Computed values

formula & space group & theory & energy of formation [eV/atom] \\
\hline
PbHgSTe & No. 25 & LDA & -0.18 \\
ordered Ga$_{0.5}$Al$_{0.25}$In$_{0.25}$P & No. 38 & r2SCAN & -0.52 \\